Simulation summary

AMSET without the carriers' screening of phonons (r2SCAN's bands fitted to HSE06's, with spin-orbit coupling) gives Cl₄CuGa (space group P4̄2c, #112) (temperature: 300, bands: hse06, carriers: electrons, doping: 19) a Seebeck coefficient calculated with AMSET at room temperature and an electron concentration of 10¹⁹ cm⁻³ of -206 μV/K, a maximum n-type power factor at room temperature (AMSET) of 1.2 μW/(cm K²), an n-type PF_max at room temperature (AMSET, best axis) of 1.2 μW/(cm K²), an n-type power factor anisotropy at room temperature (AMSET, best-axis peak over worst-axis value at the same doping) of 1.0 and a maximum n-type thermoelectric figure of merit at room temperature for an assumed κL of 0.03.

AMSET without the carriers' screening of phonons (r2SCAN's bands fitted to HSE06's, with spin-orbit coupling) predicts that cubic BiLi₃ (temperature: 300, bands: hse06, carriers: electrons, doping: 19) has a Seebeck coefficient calculated with AMSET at room temperature and an electron concentration of 10¹⁹ cm⁻³ of -237 μV/K, a maximum n-type power factor at room temperature (AMSET) of 9.9 μW/(cm K²), an n-type PF_max at room temperature (AMSET, best axis) of 9.9 μW/(cm K²), an n-type power factor anisotropy at room temperature (AMSET, best-axis peak over worst-axis value at the same doping) of 1.0 and a maximum n-type thermoelectric figure of merit at room temperature for an assumed κL of 0.23.

AMSET without the carriers' screening of phonons (r2SCAN's bands fitted to HSE06's, with spin-orbit coupling) gives Co₂Cu₂Hf₃Sb₄ (space group P4̄m2, #115) (temperature: 300, bands: hse06, carriers: electrons, doping: 19) a Seebeck coefficient calculated with AMSET at room temperature and an electron concentration of 10¹⁹ cm⁻³ of -264 μV/K.

AMSET without the carriers' screening of phonons (r2SCAN's bands fitted to HSE06's, with spin-orbit coupling) predicts that Sr2HfZrN4 (space group R-3m) (temperature: 300, bands: hse06, carriers: electrons, doping: 19) has a Seebeck coefficient calculated with AMSET at room temperature and an electron concentration of 10¹⁹ cm⁻³ of -201 μV/K, a maximum n-type power factor at room temperature (AMSET) of 12.8 μW/(cm K²), an n-type PF_max at room temperature (AMSET, best axis) of 13.7 μW/(cm K²), an n-type power factor anisotropy at room temperature (AMSET, best-axis peak over worst-axis value at the same doping) of 1.1 and a maximum n-type thermoelectric figure of merit at room temperature for an assumed κL of 0.36.